Relaxed structures from a DFT study of a free-standing 0.22 nm thick (0001) film of Re (P63/mmc); 1 atomic layer

They can include metastable forms, forms that only their symmetry keeps from distorting, and reference structures, such as a clean host or a free molecule. Many lattices were held, and may come from another functional.

A film (1 Re atom), relaxed in PBEsol:
1
Lattice="2.7583 0 0 1.3791 2.3887 0 0 0 15" pbc="T T F"
Re 1.379 0.796 7.5

A film (1 Re atom), relaxed in r2SCAN:
1
Lattice="2.7583 0 0 1.3791 2.3887 0 0 0 15" pbc="T T F"
Re 1.379 0.796 7.5

A film (1 Re atom, net moment 1.1 μB), relaxed in r2SCAN:
1
Lattice="2.7583 0 0 1.3791 2.3887 0 0 0 15" pbc="T T F"
Re 1.379 0.796 7.5
